At the DFT-LDA level, the (0001) surface plane of hexagonal Au2Sb (P6_3/mmc, #194) (12.8 Å film) shows a density of states within about 0.2 eV of the Fermi level of 0.437 states/eV per atom.

At the DFT (PBEsol) level, zirconium replacing niobium in trigonal NbSi2 (niobium disilicide) (P3_112, #151) (1 in 9) shows a substitution energy of 0.1 eV.

At the r2SCAN+D3(BJ) level, the (100) surface plane of monoclinic InGa2P3 (C2/m, #12) (17.9 Å film) (remark: doubtful: it includes the strain energy of another functional's geometry) shows a surface energy of 1.0 J/m².

At the rev-vdW-DF2 level, orthorhombic Cs2AgPbBr3Cl3 (Fmm2, #42) shows a calculated band gap of 0.0 eV.

At the HSE06 hybrid DFT level, cubic Ag3VSe4 (P-43m, #215) (remark: doubtful) shows a mean electron effective mass of 4.08 electron masses.

At the r2SCAN+D3(BJ) level, monoclinic AgSbS3 (C2/m, #12) (remark: doubtful: it includes the strain energy of another functional's geometry) shows a formation energy of -0.2 eV per atom.

At the r2SCAN+SOC level, a neutral Pd interstitial in Ca2ZrPd9 (P4/mmm) (24-atom cell) shows a density of states within about 0.4 eV of the Fermi level of 0.570 states/eV per atom.

According to PET-OMAD-S (machine-learned potential), neutral boron at an interstitial site in tetragonal Ta2Pd (P4/nmm, #129) (24-atom cell, Ta-rich) has a formation energy of 0.4 eV.

At the HSE06 hybrid DFT level, Pt substituting for Co in B2 CoAl (Pm-3m) (1 in 16) shows a density of states within about 0.4 eV of the Fermi level of 0.334 states/eV per atom.

According to optPBE-vdW, phosphorus replacing selenium in monoclinic Y6Te3Se2 (C2/m, #12) (1 in 6) (remark: doubtful: it includes the strain energy of another functional's geometry) has a substitution energy of 0.0 eV.

At the r2SCAN meta-GGA level, the (001) surface plane of orthorhombic Mg2GeO4 (magnesium orthogermanate) (Fddd, #70) (10.8 Å film) shows a surface energy of 1.2 J/m².

According to DFT (PBEsol), P substituting for C (site 1 of 4) in Si7C4Ge3 (P1) (1 in 8) has a substitution energy of 0.0 eV.

According to DD-r2SCANH, triclinic Mg2CuAs2O8 (P-1, #2) has a calculated widest gap near the Fermi level of 6.103 eV, a calculated gap between filled and empty levels of 6.103 eV and a largest spin moment on one atom of 0.792 μB.

According to HSE06 hybrid DFT, neutral antisite tin on the aluminum sublattice in monoclinic Hf5AlSn2 (C2/c, #15) (32-atom cell, from the pure elements) (remark: doubtful: it includes the strain energy of another functional's geometry) has a formation energy of -0.1 eV.

According to DFT (PBEsol), monoclinic Fe2Co3Pd2 (C2/m, #12) has a mean distance from Pd to its 12 nearest neighbours of 2.592 Å.

According to DFT (PBEsol), zinc replacing indium (site 1 of 2) in monoclinic YSc2In3Se6 (C2/m, #12) (1 in 9) has a calculated gap between filled and empty levels of 0.000 eV.

According to DFT (PBEsol), indium replacing zinc in cubic ordered Mg0.5Zn0.5Ni2 (F-43m, #216) (1 in 4) has a density of states within about 0.4 eV of the Fermi level of 0.976 states/eV per atom.

At the r2SCAN+D3(BJ) level, a neutral barium vacancy in rhombohedral Ba2LaRuO6 (R-3, #148) (30-atom cell) (remark: not the ground state) shows a net spin moment of the cell of 7 μB and a largest spin moment on one atom of 1.711 μB.

According to r2SCAN+SOC, VGa2Al8 (P-1) has a density of states within about 0.4 eV of the Fermi level of 0.393 states/eV per atom.

According to DFT (PBEsol), monoclinic AlGa3Si2O10 (Cm, #8) has a mean electronic relative permittivity of 3.592 and a long-wavelength refractive index (mean over directions) of 1.895.

At the HISS level, the (001) surface plane of tetragonal HgP2 (P4_32_12, #96) (14.7 Å film) shows a calculated band gap of 2.2 eV.

According to HSE06 hybrid DFT, a (100)-oriented slab of Pd2Au6Al (about 14 Å thick (on the ordered crystal's own axes), with Pt for the outermost Au) has a work function of 5.1 eV.

According to HISS, FrVTe2 (C2/c) has a largest spin moment on one atom of 2.217 μB.

According to HSE06 hybrid DFT, the (101) surface plane of tetragonal La2Hf2O5Se2 (I4/mmm, #139) (12.0 Å film) has a surface energy of 0.9 J/m².

At the N12 level, a neutral Sr interstitial in SrPtNiGa2 (P4/nmm) (30-atom cell) shows a density of states within about 0.4 eV of the Fermi level of 0.526 states/eV per atom.

At the r2SCAN meta-GGA level, bismuth replacing sulfur (next to 5 Gd) in monoclinic GdS2 (gadolinium disulfide) (P2_1/c, #14) (1 in 16) shows a largest spin moment on one atom of 6.837 μB.

At the PBEsol+D3(BJ) level, monoclinic AlInGa4SeS5 (Cm, #8) (remark: doubtful: it includes the strain energy of another functional's geometry) shows a formation energy of -0.7 eV per atom.

According to r2SCAN meta-GGA, carbon replacing nitrogen in rhombohedral Sr4N2HBr (R-3m, #166) (1 in 8) has a substitution energy of 3.7 eV.

According to r2SCAN meta-GGA, silicon replacing aluminum (site 3 of 3) in tetragonal Ca2Pd3Al4Ge (P-4m2, #115) (5% Si) has a lattice constant a of 4.221 Å, a lattice constant c of 10.65 Å, a mean distance from the doped site to its 5 nearest neighbours of 2.480 Å and a change in volume per atom of -0.351 %.

According to r2SCAN meta-GGA, the (10-10) surface of Ca2RhZn3 (P63/mmc) (13.8 Å film) has a density of states within about 0.2 eV of the Fermi level of 0.537 states/eV per atom.

At the DFT (PBEsol) level, tetragonal RuPtNi3Al5 (P4mm, #99) (remark: without LO-TO splitting) shows a highest zone-center phonon frequency of 386 cm⁻¹.

According to DFT (PBEsol), tetragonal Nb4Ni3PtSi8 (I-42m, #121) has a volume of 14 Å³ per atom.